First-principles data

formula; symmetry; functional; result
C₇H₁₄ClN₁₀NdO₆; P-1; r2SCAN+rVV10; "mean Bader basin volume (Nd) 16.4 Å³; mean Bader basin volume (C) 6.3 Å³; mean Bader basin volume (O) 15.2 Å³; mean Bader basin volume (N) 13.1 Å³; mean Bader basin volume (H) 4.1 Å³; mean Bader basin volume (Cl) 31.3 Å³"
Au1 Ba3 In1; Fmmm; DFT-r2SCAN; "mean Bader basin volume (Ba) 32.8 Å³; mean Bader basin volume (Au) 41.5 Å³; mean Bader basin volume (In) 51.6 Å³"
Mg1 Mn6 O24 P6; P1; r2SCAN+U; "mean Bader basin volume (Mg) 4.9 Å³; mean Bader basin volume (Mn) 10.5 Å³; mean Bader basin volume (P) 2.8 Å³; mean Bader basin volume (O) 16.5 Å³"
Y3PdGa5; P-62m; DFT-r2SCAN; "mean Bader basin volume (Y) 16.0 Å³; mean Bader basin volume (Pd) 22.3 Å³; mean Bader basin volume (Ga) 21.4 Å³"
Hf3Cu2Ga4; Cm; DFT-r2SCAN; "mean Bader basin volume (Hf) 15.1 Å³; mean Bader basin volume (Cu) 15.3 Å³; mean Bader basin volume (Ga) 17.5 Å³"
Er1 Na1 O2; R-3m; DFT-r2SCAN; "mean Bader basin volume (Na) 8.4 Å³; mean Bader basin volume (Er) 12.7 Å³; mean Bader basin volume (O) 16.2 Å³"
Co2 Ni3; I4/mmm; DFT-r2SCAN; "mean Bader basin volume (Co) 10.4 Å³; mean Bader basin volume (Ni) 10.7 Å³"
Cl6 K1 Sr2 Tl1; R3; r2SCAN+rVV10; "mean Bader basin volume (K) 21.9 Å³; mean Bader basin volume (Tl) 34.5 Å³; mean Bader basin volume (Sr) 18.8 Å³; mean Bader basin volume (Cl) 37.4 Å³"
Pd2 Sn1 Tm1; Fm-3m; DFT-r2SCAN; "mean Bader basin volume (Tm) 14.1 Å³; mean Bader basin volume (Pd) 20.1 Å³; mean Bader basin volume (Sn) 20.4 Å³"
BaSrSeF2; P4mm; r2SCAN+rVV10; "mean Bader basin volume (Ba) 26.9 Å³; mean Bader basin volume (Sr) 18.9 Å³; mean Bader basin volume (Se) 46.2 Å³; mean Bader basin volume (F) 16.8 Å³"
Ba1 F12 Pd4; Im-3m; DFT-r2SCAN; "mean Bader basin volume (Ba) 21.4 Å³; mean Bader basin volume (Pd) 13.5 Å³; mean Bader basin volume (F) 14.4 Å³"
Ba1 La1 O6 Pu1; P-31c; r2SCAN+U; "mean Bader basin volume (Ba) 26.7 Å³; mean Bader basin volume (La) 20.5 Å³; mean Bader basin volume (Pu) 13.2 Å³; mean Bader basin volume (O) 17.4 Å³"
Ag1 Au1 Sb1 Te3; P2₁/m; r2SCAN+rVV10; "mean Bader basin volume (Ag) 20.1 Å³; mean Bader basin volume (Au) 22.9 Å³; mean Bader basin volume (Sb) 25.1 Å³; mean Bader basin volume (Te) 32.2 Å³"
As1 Fe1 Ti1; P-62m; DFT-r2SCAN; "mean Bader basin volume (Ti) 10.1 Å³; mean Bader basin volume (Fe) 12.7 Å³; mean Bader basin volume (As) 18.9 Å³"
In6 La1 Pt1; P4/mmm; DFT-r2SCAN; "mean Bader basin volume (La) 27.1 Å³; mean Bader basin volume (Pt) 25.6 Å³; mean Bader basin volume (In) 24.8 Å³"
Ti4TaMn5; P4/mmm; DFT-r2SCAN; "mean Bader basin volume (Ti) 10.5 Å³; mean Bader basin volume (Ta) 14.7 Å³; mean Bader basin volume (Mn) 16.5 Å³"
Fe1 Pd5 Te1; P4/mmm; DFT-r2SCAN; "mean Bader basin volume (Fe) 11.0 Å³; mean Bader basin volume (Pd) 16.8 Å³; mean Bader basin volume (Te) 21.4 Å³"
Fe1 Zn3; Pm-3m; DFT-r2SCAN; "mean Bader basin volume (Fe) 12.8 Å³; mean Bader basin volume (Zn) 13.1 Å³"
CrW3S8; P-6m2; r2SCAN+rVV10; "mean Bader basin volume (Cr) 9.0 Å³; mean Bader basin volume (W) 12.6 Å³; mean Bader basin volume (S) 21.0 Å³"
Ag1 Bi1 Pt1; F-43m; DFT-r2SCAN; "mean Bader basin volume (Pt) 23.0 Å³; mean Bader basin volume (Ag) 20.1 Å³; mean Bader basin volume (Bi) 24.7 Å³"
C2 Nb4 Sn1 Te1; P-6m2; DFT-r2SCAN; "mean Bader basin volume (Nb) 13.6 Å³; mean Bader basin volume (Sn) 25.5 Å³; mean Bader basin volume (C) 12.1 Å³; mean Bader basin volume (Te) 25.5 Å³"
F12 Mn1 Ta2; P-1; r2SCAN+U+rVV10; "mean Bader basin volume (Mn) 9.9 Å³; mean Bader basin volume (Ta) 8.7 Å³; mean Bader basin volume (F) 14.7 Å³"
Sm1 Zn3; Pnma; DFT-r2SCAN; "mean Bader basin volume (Sm) 19.4 Å³; mean Bader basin volume (Zn) 18.5 Å³"
Cl6 Ho1 Na3; P2₁/c; r2SCAN+rVV10; "mean Bader basin volume (Na) 9.5 Å³; mean Bader basin volume (Ho) 14.4 Å³; mean Bader basin volume (Cl) 33.0 Å³"
Ga3 Ge2 Pt1 Sc2 Y1; Amm2; DFT-r2SCAN; "mean Bader basin volume (Y) 15.3 Å³; mean Bader basin volume (Sc) 11.9 Å³; mean Bader basin volume (Pt) 24.6 Å³; mean Bader basin volume (Ga) 16.8 Å³; mean Bader basin volume (Ge) 25.3 Å³"
Al1 Ta1 Zn2; P4/mmm; DFT-r2SCAN; "mean Bader basin volume (Ta) 18.2 Å³; mean Bader basin volume (Zn) 15.0 Å³; mean Bader basin volume (Al) 11.3 Å³"
Ir1 Ni2 Sc3; P4/mmm; DFT-r2SCAN; "mean Bader basin volume (Sc) 10.4 Å³; mean Bader basin volume (Ni) 20.1 Å³; mean Bader basin volume (Ir) 24.4 Å³"
Li3 Np2 Rh1 Se6; C2/m; DFT-r2SCAN; "mean Bader basin volume (Li) 4.0 Å³; mean Bader basin volume (Rh) 16.4 Å³; mean Bader basin volume (Np) 21.5 Å³; mean Bader basin volume (Se) 33.0 Å³"
Cs3 F6 Tl1; I4/mmm; DFT-r2SCAN; "mean Bader basin volume (Cs) 38.8 Å³; mean Bader basin volume (Tl) 15.3 Å³; mean Bader basin volume (F) 18.0 Å³"
Ba1 Pd2 Te4; P2₁/m; r2SCAN+rVV10; "mean Bader basin volume (Ba) 29.4 Å³; mean Bader basin volume (Pd) 23.2 Å³; mean Bader basin volume (Te) 35.1 Å³"
BiTaO4; Pnc2; DFT-r2SCAN; "mean Bader basin volume (Bi) 17.7 Å³; mean Bader basin volume (Ta) 9.6 Å³; mean Bader basin volume (O) 13.7 Å³"
C20H14F2; P21/c; r2SCAN+rVV10; "mean Bader basin volume (C) 10.0 Å³; mean Bader basin volume (H) 6.4 Å³; mean Bader basin volume (F) 16.1 Å³"